First-principles data

* NaTiNBr (R3m): MACE-MPA-0 (machine-learned potential) compression modulus 60 GPa
* MnP-type PtSi, (001) face, film 11.9 angstroms in thickness: DFT (PBE) D(E) averaged from about 0.2 eV below to about 0.2 eV above EF 0.299 states/eV per atom
* Ga₂Al₂GeO₈ (C2/m), (001) face, film 22.9 angstroms in thickness: DFT (PBEsol) valence band maximum below the vacuum level 6.8 eV
* InGa₂P₃ (Cm), point defect Ge_P (next to 3 Ga and 1 In), biaxially strained by -3.6% in the (11-20) plane ({110} in cubic notation), substituted fraction 1/12: PW91 (remark: doubtful: it includes the strain energy of another functional's geometry) energy of substitution 1.5 eV
* MnNiTe₂ (R-3m): DFT (PBEsol) mean atomic volume 20 Å³/atom
* TaMo (Cmmm): SevenNet-0 (machine-learned potential) mean atomic volume 17 Å³/atom
* Bi₃SbTe₆ (Cm), two-dimensional structure, 2-layer-thick film: PBE+D3(BJ) electron effective mass m* 0.09 m_e
* Al₂InGa₃Sb₆ (P31m): DFT (PBEsol) unit-cell parameter a 7.560 Å, length of lattice vector c 7.197 Å, density 5.167 g/cc, mean distance to the closest neighbouring atom 2.664 Å, smallest interatomic separation 2.642 Å
* LaSi₂NbO₈ (I-4m2), (100) face, film 10.3 angstroms in thickness: DFT (PBEsol) mean distance to the closest neighbouring atom 1.730 Å, vertical distance between the film's topmost and bottommost nuclei 9.217 Å, smallest interatomic separation 1.593 Å
* GeSiCSn (P3m1), neutral point defect Sn_Si, 36-atom supercell: RPBE D(E) averaged from about 0.4 eV below to about 0.4 eV above EF 0.086 states/eV per atom
* Zn2Hg2S3Se (Pmm2), neutral S-on-Se antisite, 32-atom cell, from the pure elements: PET-OMAD-S+D3(BJ) (machine-learned potential) formation energy E_f -0.4 eV
* CaBi₂ (Cmcm), (001) face, film 4.5 angstroms in thickness: revPBE+D3(BJ) D(E) averaged from about 0.2 eV below to about 0.2 eV above EF 0.800 states/eV per atom
* Ir6Pt (R-3m): DFT (PBE) unit-cell parameter a 2.748 Å, length of lattice vector c 47.12 Å
* InGa₃B₂P₆ (P3m1), neutral point defect Hᵢ, 36-atom cell, chemical potentials of the pure elements: DFT (PBE) (remark: doubtful: it includes the strain energy of another functional's geometry) formation energy E_f 0.1 eV
* Ga₂CO (R3m), (11-20) face, film 9.9 angstroms in thickness: DFT (r2SCAN) valence band maximum below the vacuum level 4.6 eV
* ScAlCTe (R3m), (11-20) face, film 3.8 angstroms in thickness: DFT (PBE) valence band maximum below the vacuum level 5.1 eV
* CrSiS₃, two-dimensional structure: rSCAN (remark: not the ground state) magnetization M 0.6 Bohr magnetons per atom
* PbSiGe₂ (P3m1), (11-20) face, film 8.5 angstroms in thickness: DFT (PBE) surface energy γ 0.4 J/m2
* Pb₂BiSb₃O₆S₆ (P1): DFT (PBEsol) compression modulus 64 GPa
* Al₃P₂As (Pmn2₁), (100) face, film 7.9 angstroms in thickness: DFT (PBE) computed bandgap energy 1.3 eV
* TiWC (P3m1): DFT (LDA) (remark: doubtful: it includes the strain energy of another functional's geometry) enthalpy of formation -0.5 eV/atom
* ScAl₅N₆ (R3), point defect O_N (site 4 of 4), on 1 of 12 sublattice sites: HSE03 (remark: doubtful: the moment doesn't fit the electron count, so bands are partly filled on this k-mesh) computed maximum gap around the Fermi energy 3.673 eV, computed energy separation between the highest filled and lowest empty states 0.000 eV, total spin moment ms of the cell 0.750 Bohr magnetons, highest spin moment of any atom 0.119 Bohr magnetons
* Ge₇Si₅ (Cm), point defect In_Si (site 5 of 5), 20% In doping: DFT (r2SCAN) computed energy separation between the highest filled and lowest empty states 0.000 eV
* Ti₂Pt₂GeSi (P-4m2), neutral point defect Pt_Ge, 48-atom supercell at -0.75% (001) epitaxial strain: DFT (PBE) total spin moment ms of the cell 1.999 Bohr magnetons, highest spin moment of any atom 0.265 Bohr magnetons
* In4Sb3As (P-43m): PET-OMat-S (machine-learned potential) mean atomic volume 35 Å³/atom
* hexagonal NbSi₂: DFT (PBEsol) D(E) averaged from about 0.4 eV below to about 0.4 eV above EF 0.331 states/eV per atom
* In₂PSb (R3m), (11-20) face, film 6.7 angstroms in thickness: DFT (PBE) surface energy γ 0.4 J/m2
* MgZn2Se3 (P3m1): DFT (r2SCAN) enthalpy of formation -1.0 eV/atom
* SrSnP (P4/nmm), (100) face, film 8.6 angstroms in thickness: DFT (LDA) D(E) averaged from about 0.2 eV below to about 0.2 eV above EF 0.351 states/eV per atom
* NaScO2 (R-3m), Cd substituting for Na, under +4.5% of biaxial strain in the (0001) plane, 1 in 7: PBE+D2 (remark: doubtful) total spin moment ms of the cell 0.483 Bohr magnetons, highest spin moment of any atom 0.093 Bohr magnetons
* Mo₂S₃Se (Cm): PET-MAD-S 1.6 (machine-learned potential) (remark: doubtful: it includes the strain energy of another functional's geometry) enthalpy of formation -0.9 eV/atom
* BiF₃ (Pnma), (010) face, film 7.2 angstroms in thickness: DFT (PBEsol) computed min. direct gap 4.427 eV